gaseous CHF2Br, name: bromodifluoromethane by PBE0-D3(BJ)//ωB97X-D3(BJ) => vertical ionization energy 11.31 eV, adiabatic ionization energy 10.88 eV
gaseous NbO(OMe), name: methoxooxoniobium by CCSD(T)//ωB97X-D3(BJ) (remark: not checked against measurements) => vertical ionization energy 7.10 eV, adiabatic ionization energy 6.88 eV, electron affinity (vertical) 0.99 eV
gaseous Ru(allyl)2(CO)2, name: bis(allyl)dicarbonylruthenium by r²SCAN-D4//ωB97X-D3(BJ) (remark: not checked against measurements) => vertical ionization energy 8.28 eV, adiabatic ionization energy 7.57 eV, adiabatic electron affinity (AEA) for forming the rearranged anion 0.56 eV, vertical detachment energy of the rearranged anion 1.73 eV
gaseous GaF3(OMe2), name: (dimethyl ether)trifluorogallium by r²SCAN-D4//ωB97X-D3(BJ) (remark: not checked against measurements) => vertical ionization energy 11.54 eV, adiabatic ionisation potential (AIP) for forming the cation as weakly bound fragments 10.41 eV, EA (adiabatic, anion made up of loosely associated fragments) 0.93 eV, vertical detachment energy of the anion (weakly bound fragments) 3.52 eV
gaseous Hf(SH), name: (sulfanyl)hafnium by r²SCAN-D4//ωB97X-D3(BJ) (remark: not checked against measurements; the neutral has a lower form) => vertical ionization energy 6.65 eV, adiabatic ionization energy 6.57 eV, electron affinity (vertical) 0.74 eV, adiabatic electron affinity (AEA) for forming the rearranged anion 2.89 eV
gaseous IrBr(CO)3, name: bromotricarbonyliridium by r²SCAN-D4//ωB97X-D3(BJ) (remark: not checked against measurements) => vertical ionization energy 9.01 eV, adiabatic ionization energy 8.95 eV, electron affinity (vertical) 1.53 eV, AEA 1.90 eV, first VDE of the corresponding monoanion 2.19 eV
gaseous Al(SH)2, name: bis(sulfanyl)aluminium by ωB97M-V//ωB97X-D3(BJ) (remark: not checked against measurements) => vertical ionization energy 7.90 eV, adiabatic ionization energy 7.04 eV, electron affinity (vertical) 1.60 eV, AEA 2.07 eV, first VDE of the corresponding monoanion 2.39 eV
gaseous HfCpCl2, name: dichloro(cyclopentadienyl)hafnium by r²SCAN-D4//ωB97X-D3(BJ) (remark: not checked against measurements) => vertical ionization energy 6.92 eV, adiabatic ionization energy 6.81 eV, electron affinity (vertical) 0.53 eV
gaseous MoSF3, name: trifluorosulfidomolybdenum by B2GP-PLYP-D3(BJ)//ωB97X-D3(BJ) (remark: not checked against measurements) => vertical ionization energy 8.46 eV, adiabatic ionization energy 8.23 eV, electron affinity (vertical) 1.84 eV, AEA 2.46 eV
gaseous AlH2(NH2), name: amidodihydridoaluminium by r²SCAN-D4//ωB97X-D3(BJ) (remark: this method's mean absolute error is over its lab check's limit) => vertical ionization energy 10.01 eV
gaseous PdBr2, name: palladium dibromide by ωB97M-V//ωB97X-D3(BJ) (remark: not checked against measurements) => vertical ionization energy 9.76 eV, IP_ad (cation rearranges during geometry optimization) 9.07 eV, electron affinity (vertical) 2.97 eV, AEA 4.30 eV, first VDE of the corresponding monoanion 4.47 eV
gaseous HfCl2(NEt2), name: dichloro(diethylamido)hafnium by r²SCAN-D4//ωB97X-D3(BJ) (remark: not checked against measurements) => vertical ionization energy 6.95 eV, IP_ad (cation rearranges during geometry optimization) 6.31 eV, electron affinity (vertical) 0.59 eV, AEA 0.62 eV, first VDE of the corresponding monoanion 0.83 eV
gaseous SiF(NMe2)2, name: bis(dimethylamido)fluorosilicon by r²SCAN-D4//ωB97X-D3(BJ) (remark: not checked against measurements) => vertical ionization energy 7.25 eV, adiabatic ionization energy 5.96 eV, electron affinity (vertical) 0.31 eV, AEA 1.14 eV, first VDE of the corresponding monoanion 1.73 eV
gaseous TaO(OH), name: hydroxooxotantalum by B2GP-PLYP-D3(BJ)//ωB97X-D3(BJ) (remark: not checked against measurements) => vertical ionization energy 7.52 eV, adiabatic ionization energy 7.43 eV, electron affinity (vertical) 0.92 eV, AEA 1.20 eV, first VDE of the corresponding monoanion 1.43 eV
gaseous BMe2(NMe3), name: dimethyl(trimethylamine)boron by PBE0-D3(BJ)//ωB97X-D3(BJ) (remark: not checked against measurements) => vertical ionization energy 5.16 eV, adiabatic ionization energy 4.27 eV
gaseous SnCl3Br, name: bromotrichlorotin by B2GP-PLYP-D3(BJ)//ωB97X-D3(BJ) (remark: not checked against measurements) => vertical ionization energy 11.40 eV, adiabatic ionization energy 10.81 eV, electron affinity (vertical) 1.44 eV, AEA 2.53 eV, first VDE of the corresponding monoanion 3.64 eV
gaseous SiF(NMe2)3, name: tris(dimethylamino)fluorosilane by PBE0-D3(BJ)//ωB97X-D3(BJ) (remark: not checked against measurements) => vertical ionization energy 7.96 eV, adiabatic ionization energy 7.29 eV
gaseous NbS, name: niobium monosulfide by ωB97M-V//ωB97X-D3(BJ) (remark: not checked against measurements) => vertical ionization energy 7.15 eV, adiabatic ionization energy 7.13 eV
gaseous SeH(OMe), name: hydrido(methoxo)selenium by CCSD(T)//ωB97X-D3(BJ) (remark: not checked against measurements) => vertical ionization energy 9.26 eV, adiabatic ionization energy 8.74 eV, AEA 0.48 eV, first VDE of the corresponding monoanion 2.02 eV
gaseous GeCl3(OtBu), name: (tert-butoxy)trichlorogermane by PBE0-D3(BJ)//ωB97X-D3(BJ) (remark: not checked against measurements) => vertical ionization energy 10.26 eV, electron affinity (vertical) 0.23 eV, AEA 1.60 eV, first VDE of the corresponding monoanion 3.28 eV
gaseous MoH(CO)5, name: pentacarbonylhydridomolybdenum by ωB97M-V//ωB97X-D3(BJ) (remark: not checked against measurements; spin-contaminated) => vertical ionization energy 8.11 eV
gaseous GaClBr, name: bromochlorogallium by PBE0-D3(BJ)//ωB97X-D3(BJ) (remark: not checked against measurements) => vertical ionization energy 9.10 eV, adiabatic ionization energy 8.01 eV, electron affinity (vertical) 2.36 eV, AEA 3.01 eV, first VDE of the corresponding monoanion 3.53 eV
gaseous HfF(NH2), name: amidofluorohafnium by r²SCAN-D4//ωB97X-D3(BJ) (remark: not checked against measurements; the spin-orbit correction may lower a closed shell slightly too much) => vertical ionization energy 7.06 eV, adiabatic ionization energy 6.68 eV, electron affinity (vertical) 0.46 eV, AEA 0.48 eV
gaseous GaH2(OH), name: dihydrido(hydroxo)gallium by B2GP-PLYP-D3(BJ)//ωB97X-D3(BJ) (remark: not checked against measurements) => vertical ionization energy 11.45 eV, adiabatic ionization energy 10.50 eV, AEA 0.08 eV, first VDE of the corresponding monoanion 0.91 eV